First-principles data

Task: estimate the r2SCAN+rVV10 result for the polar Pca2₁ phase of Hf₀.₅Zr₀.₅O₂ with 12.5 cat.% Sc and 12.5 cat.% Ta (stress-free, Hf₁₂Zr₁₂Sc₄Ta₄O₆₄ SQS supercell, one configuration).
Answer: effective coordination number around Sc 6.6, average bond length l_av of Sc 2.153 Å, effective coordination number around Hf 6.7, average bond length l_av of Hf 2.130 Å, effective coordination number around Zr 6.7 and average bond length l_av of Zr 2.140 Å

Task: estimate the HSE06 on r2SCAN geometries result for a Ga atom (neighbours O at 1.85, 1.86, 1.99, 2.02 and 2.05 Å; nearest metal Ga at 2.72 Å; 2.43 Å from the defect) at an O vacancy (charge +1; the missing O was bonded to 2 Ga and 1 Zn; nearest metals Ga at 1.9 Å, Zn at 2.3 Å, Ga at 2.4 Å, Ga at 2.9 Å and Ga at 3.3 Å) in a-GaZnO (Ga:Zn = 2:1) (remark: not checked against measurements; a learned potential made the glass; this method's Ga and In couplings were 30 to 70% too small in two measured radicals; the isotropic part lacks core polarization; this form is never the stable one in HSE06).
Answer: isotropic hyperfine parameter for ⁶⁹Ga 38.4 MHz, smallest-magnitude principal value of the ⁶⁹Ga hyperfine tensor 35.3 MHz, intermediate-magnitude principal component of the gallium-69 hyperfine interaction 35.4 MHz and largest-magnitude principal value of the ⁶⁹Ga hyperfine tensor 44.7 MHz

Task: estimate the HSE06 hybrid DFT result for Ge on N's site in beta-Si3N4 (P63/m) (charge +2, spin 1/2, on the N site with 3 Si at a mean 1.73 Å, about C1 symmetry, nucleus: Si with 3 N at 1.70 to 1.71 Å and 1 Ge at 2.23 Å, 2.23 Å from the atom with the most spin) (remark: this charge is never the stable one; the isotropic part lacks core polarization).
Answer: ²⁹Si principal hyperfine coupling constant (smallest in magnitude) -8.90 MHz, ²⁹Si A-tensor principal component of second-largest magnitude -9.46 MHz and ²⁹Si principal hyperfine coupling constant of largest magnitude -22.4 MHz

Q: What does r2SCAN + T-matrix and Boltzmann transport give for La on Si's site in 4H-SiC (P63mc) (4H polytype, quasi-cubic (k) Si site, charge -1, no free-carrier scattering, 1e20 defects/cm³, averaged over directions) (remark: this method missed its lab check on dopants that give free carriers)?
A: The LTC at room temperature with the defect modelled solely by its mass difference ΔM is 159 W m-1 K-1.

Task: estimate the scalar-relativistic ωB97M-V result for an isolated pair of neutral P and Zn atoms (lowest electronic state found, relative to the separate atoms) (remark: not checked against measurements).
Answer: interaction energy at a separation of 1.1 Å 41.48 eV, interaction energy at a separation of 1.2 Å 27.36 eV, interaction energy at a separation of 1.3 Å 17.96 eV, interaction energy at a separation of 1.4 Å 11.59 eV, interaction energy at a separation of 1.5 Å 7.273 eV and interaction energy at a separation of 1.6 Å 4.382 eV

Q: What does r2SCAN+rVV10 give for initially clean m-ZrO₂(1̄11) with an adsorbed HBr density of 3.0 × 10¹⁴ cm⁻² (1.33 nm^2 surface supercell) (remark: a rebuilt layer, which a real surface needn't reach)?
A: The average Bader charge, before surface modification, on surface O atoms that receive 1 added H is -1.22 e, the post-modification mean Bader charge of surface O bound to 1 added H is -1.29 e, the mean interatomic distance, prior to modification, along the O–Zr back bonds that stay intact, for surface O binding 1 added H is 1.979 Å and the mean O–Zr back-bond length after modification, intact back bonds of surface O bonded to 1 added H is 2.164 Å.

Task: estimate the r2SCAN with half a core hole result for an O atom (of a hydroxyl; neighbours In at 2.18 Å (which has 5 O), In at 2.19 Å (5 O), In at 2.29 Å (7 O); H at 1.001 Å; 1.0 Å from the defect) at interstitial H (charge +1; as a hydroxyl; nearest metals In at 2.5 Å, In at 2.5 Å, In at 2.7 Å, In at 2.8 Å and In at 2.9 Å) in amorphous form of In₂O₃ (broadening = 1 eV, energy calibrated to expt. ZnO peak) (remark: such values missed their lab check; a learned potential made the glass).
Answer: rising-edge energy at 0.25 Mb in the O K-edge absorption spectrum 533.06 eV, center of mass of the O K-edge XAS spectrum between 528 and 548 eV 540.25 eV, O K-edge XAS peak position (1st of 2 peaks) 534.7 eV and absorption peak position E_peak at the O K edge (peak 2 of 2) 541.1 eV

Task: estimate the binary-encounter-Bethe (BEB) theory on Hartree-Fock orbitals with an ωB97M-V threshold result for gaseous OsO3F (name: fluorotrioxoosmium) (remark: not checked against measurements; its ionization threshold is unsure; Hartree-Fock's electronic state may differ from DFT's).
Answer: total ionization cross section at an incident electron energy of 100 eV 8.12 Å², total ionization cross section at an incident electron energy of 200 eV 7.37 Å², total ionization cross section at an incident electron energy of 500 eV 4.81 Å² and total ionization cross section at an incident electron energy of 1000 eV 3.05 Å²

Q: What does HSE06 on r2SCAN geometries give for an O atom (bonded to 2 In and 1 Ga at 1.86 to 2.17 Å) in amorphous InGaZnO₄ cooled from the melt at 3 K/ps (no defects, quench #8) (remark: such values missed their lab check; a learned potential made the glass)?
A: The C_Q(¹⁷O) is 5.68 MHz.

Task: estimate the LAK on r2SCAN geometries result for an In atom (bonded to 5 O at 2.08 to 2.13 Å) in amorphous In-Ga-Zn-O (In:Ga:Zn = 1:1:2) (no defects, quench #2) (remark: such values missed their lab check, which had only other elements; a learned potential made the glass).
Answer: QCC C_Q for In-115 287 MHz

Task: estimate the ωB97M-V/C-PCM//B3LYP-D4 result for the aqueous-phase reaction of Nb(O)(OH)₂(ONb(O)(OH)₂) with H₂O to give two molecules of Nb(O)(OH)₃ (1 M undissociated species in pure water, implicit solvent only) (remark: checked against only a few measurements).
Answer: change in Gibbs energy on reaction at 25 °C 4.9 kJ mol⁻¹

Q: What does ωB97X-D3(BJ) give for the gas-phase abstraction pathway from TaCl₅ + SiH₃ to TaCl₄ + SiH₃Cl?
A: The bond length r(Ta–Cl) (reactant 1, reacting bond) is 2.27 Å, the Mayer bond order of the reacting Ta-Cl bond in the first reactant is 1.22 and the Ta Hirshfeld charge (first reactant) is 0.61 e.